Computed values

| Crystal | Space group | Method | Birefringence | Refractive index |
|---|---|---|---|---|
| orthorhombic As2Cl2O3Zn | Pnma | r2SCAN, of the electrons alone, at long wavelengths | 0.117 | 1.933 |
| triclinic Ba2Na2O2S4U | P-1 | r2SCAN, of the electrons alone | 0.306 | 2.185 |
| trigonal CF2N2Sr2 | P-3m1 | r2SCAN, of the electrons alone | 0.182 | 1.600 |
| orthorhombic BF5Mg | Cmc21 | r2SCAN, of the electrons alone, at long wavelengths | 0.009 | 1.302 |
| Cs2AlBS4 | Fddd | r2SCAN, of the electrons alone, at long wavelengths | 0.197 | 1.874 |
| PdSnS | Pca21 | r2SCAN, of the electrons alone, at long wavelengths | 0.254 | 4.793 |
| orthorhombic Cl2O3PoZn2 | Pnma | r2SCAN, of the electrons alone, at long wavelengths | 0.105 | 1.998 |
| orthorhombic GeHfTe4 | Cmc21 | r2SCAN, of the electrons alone, at long wavelengths | 0.814 | 3.647 |